First-principles data

ditungsten trinitride, S incorporated on the N sublattice (3-fold site) in a sheet, 1 in 21
functional: HISS
N(E) within ~0.4 eV of E$_{F}$: 0.199 states/eV per atom

Ti$_{2}$Sn (P6$_{3}$/mmc, No. 194)
functional: r²SCAN
lattice constant a: 4.735 Å
c-axis lattice parameter: 5.620 Å
calculated density: 6.527 g/cc
avg. NN distance r$_{NN}$: 2.759 Å
min. internuclear distance: 2.734 Å
experimental value: a = 4.653, c = 5.7 Å (Ni2In type)

TiPdNiAu, (100) film, about 8 Å thick
functional: TM
N(E) within ~0.2 eV of E$_{F}$: 0.926 states/eV per atom

Hf$_{3}$TiS$_{3}$Se$_{5}$ (Pm, No. 6), 2D sheet, 2 layers
functional: r2SCAN+rVV10
cleavage energy E$_{cl}$: 0.3 J/m^2

ScNbSi (I4/mmm), neutral Sc-on-Nb antisite, 30-atom cell
functional: HSE
N(E) within ~0.4 eV of E$_{F}$: 0.691 states/eV per atom

Ta2WMo5N8 (P3m1)
functional: GGA-PBEsol
N(E) within ~0.4 eV of E$_{F}$: 0.358 states/eV per atom

Cd$_{3}$HgSe$_{4}$ (Pm, No. 6), neutral Cd self-interstitial, under -1.2% of biaxial strain in the (100) plane ({0001} on the underlying hexagonal axes), 32-atom cell
functional: GGA-PBEsol
remark: doubtful: a label or description may not fit the structure that was computed
maximum host-atom displacement: 2.716 Å

AgIn(1 0 0) (P2$_{1}$/m, No. 11), 9.7 Å film
functional: GGA-PBEsol
remark: doubtful
N(E) within ~0.2 eV of E$_{F}$: 0.342 states/eV per atom

SrNi2V2O8 (R-3), neutral V-on-Sr antisite, 52-atom cell, from the pure elements
functional: HSE
remark: doubtful: it includes the strain energy of another functional's geometry
ΔE$_{f}$: 3.7 eV

PtCu2Ni4 (P-1)
functional: N12
remark: doubtful: it includes the strain energy of another functional's geometry
mixing energy relative to PtNi$_{6}$ and PtCu$_{6}$ in the R$\bar{3}$ structure: 18.90 meV per atom

TiCo2Sn (P4/mmm), (110) surface, 6.5 Å film
functional: LDA
work function φ: 4.4 eV

Ca2LaCu4Si4 (Immm), neutral Cu vacancy (3-fold site), 33-atom cell
functional: HISS
N(E) within ~0.4 eV of E$_{F}$: 0.334 states/eV per atom